Simulation summary

## LiCaAu (110) (F-43m)
r2SCAN results
surface energy σ: 0.59 J m-2

## Si: silicon with 3 Si removed, in charge state −1, structure 0b1771
Our DFT code (PBEsol) results
energy relative to the starting structure: -0.26 eV

## Al₂CO (Pmc2₁)
HSE06 results
theoretical band-gap energy: 3.59 eV

## atom of indium dislodged from its site in a GaAs lattice held at +2% strain
PBEsol Born-Oppenheimer dynamics with relativistic knock-on kinematics results
e-beam energy at the onset of atomic displacement: 320 keV

## Ga-doped (10^19.84 cm⁻³) SiGe with x_Ge = 39% and a growth temperature of 880 °C
VASP (PBEsol with hybrid band edges) results
remark: in holes, at the solubility limit
doping limit in cm⁻³ (log10): 20.05

## Li₃LuI₆ (C2), Te_{I} center
r²SCAN+rVV10, against HSE06's band edges results
donor level below the CBM: 3.26 eV
energy of the defect's acceptor level (E_VBM = 0): 1.31 eV
depth of the deepest CTL from the closest band edge: 1.31 eV

## Os₄B₅ (P-6m2)
r2SCAN results
density ρ: 15.22 g cm⁻³
decomposition energy (negative if stable): -5 meV per atom
cohesion energy: 7.32 eV/atom
D(EF): 0.18 per eV per atom

## La₂TeF₄ (R-3m)
a learned potential, on slabs that it relaxed and DFT didn't results
area-weighted surface energy of the Wulff shape (MLIP-relaxed slabs, no DFT relaxation): 0.75 J m-2
percentage area of the dominant form in the equilibrium habit, from slabs optimised with a machine-learned interatomic potential and not DFT: 48 %
equilibrium crystal shape (ECS) flatness (slabs relaxed by ML potential, not DFT): 1
equilibrium morphology elongation (slabs optimised with an ML potential, not with DFT): 1.19
equilibrium morphology sphericity (slabs optimised by ML potential, not by DFT): 0.93

## Eu₂Ir₂I (P-6m2)
r2SCAN results
elongation of the equilibrium crystal shape: 1
flatness of the Wulff construction: 2.66
area fraction of the dominant facet family in the Wulff shape: 47 %
average surface energy γ_avg of the Wulff particle: 0.66 J m-2
ΔEf (5 nm particle): -0.827 eV/atom
ECS sphericity: 0.81

## RbBaH₃ (R-3)
r²SCAN+rVV10 results
atomic volume: 25.5 Å³/atom

## H|Si2Ge1|H at −1.5% strain with 20×10¹² electrons per cm²
Our DFT code (LDA, charged gate) results
Stark-effect gap shift ΔEg: -87 meV
capacitive effective thickness: 1.64 nm

## K₄NaAlS₄ (I222)
HSE06 results
theoretical minimum direct band gap: 4.01 eV

## BiTh₂N₂ (I4/mmm)
HSE06 results
net spin moment: 0.00 μB per atom

## CoTe (P63/mmc)
r2SCAN results
net spin moment: 0.00 μB per atom

## rhombohedral BiI3 (R-3)
optB86b-vdW results
density ρ: 5.74 g cm⁻³
decomposition energy (negative if stable): -138 meV per atom
lab value: density 5.778 g/cm³ (293 K)

## LiPdTe (F-43m)
r²SCAN+rVV10 results
E_form: -0.69 eV/atom